At the rev-vdW-DF2 level, the band of the scissor of NH2 bonded to Ga (the 3rd highest in wavenumber of 4 such; 2 modes per cell) on GaN(0001), with NH2 on three in four of the top Ga atoms and NH3 on the rest (1.0 nm² cell) (remark: not checked against measurements; the slab has an unscreened polarization field) shows an out-of-plane IR intensity per cell of 0.0 km/mol. At the r2SCAN ΔSCF level, an In atom (with a share of the trapped electrons; neighbours O at 2.16, 2.19 and 2.21 Å; nearest metal Zn at 2.99 Å; 2.16 Å from the defect) at an O vacancy holding one H (charge -1; as H on metal; the missing O was bonded to 1 In, 1 Ga and 2 Zn; nearest metals Ga at 1.9 Å, Zn at 2.0 Å, In at 2.2 Å, Zn at 2.7 Å and Ga at 3.5 Å) in amorphous InGaZnO4 of low density (5.53 g/cm³) (remark: not checked against measurements; a learned potential made the glass; it may ionize in a larger cell; metals trap two of the electrons, and in HSE06 such forms are almost never as stable as charge +1; without the cell's charged background, about 0.2 eV higher per unit of positive charge) shows an In 3d core-level shift (CLS) from the mean In binding energy in the pristine film of -1.03 eV.